First-principles data

We ran PET-OMat-S (machine-learned potential) on Hf2N5NbTi2 (space group R3m) (remark: without LO-TO splitting) and found that its highest-frequency Γ mode without LO–TO splitting is 546 1/cm.